Task: estimate the DFT-r2SCAN result for Mo5Si3C (P63/mcm).
Answer: heat of formation -0.32 eV/atom

Q: What does DFT-r2SCAN give for Li2PtSn (#216)?
A: The heat of formation is -0.69 eV/atom.

Q: What does DFT-r2SCAN give for Mg4P6Rh6Sc (#229)?
A: The heat of formation is -0.88 eV/atom.

Q: What does r2SCAN+rVV10 give for Pt2SbTe (#160)?
A: The heat of formation is -0.32 eV/atom.

Task: estimate the r2SCAN+rVV10 result for Cs2NaCoF6 (Fm-3m) (no spin).
Answer: heat of formation -2.81 eV/atom

Task: estimate the DFT-PBEsol result for Bi3Ir2NiZr3 (#44).
Answer: heat of formation -0.54 eV/atom

Q: What does r2SCAN+rVV10 give for Se2SnSr (#6)?
A: The heat of formation is -1.42 eV/atom.

In experiments on CuSe (α, P63/mmc), the formation enthalpy is -39.5 kJ/mol, or -0.205 eV/atom (298.15 K, direct synthesis calorimetry).
Q: What does r2SCAN+rVV10 give for CuSe (#187)?
A: The heat of formation is -0.16 eV/atom.

Q: What does r2SCAN+rVV10 give for RbTl2Cr3O12 (C2/m)?
A: The heat of formation is -1.65 eV/atom.

Task: estimate the DFT-r2SCAN result for B2CoW2 (#71).
Answer: heat of formation -0.42 eV/atom

Task: estimate the DFT-r2SCAN result for NiPdZn2 (#139).
Answer: heat of formation -0.39 eV/atom

Task: estimate the DFT-r2SCAN result for BaRh (#166).
Answer: heat of formation -0.22 eV/atom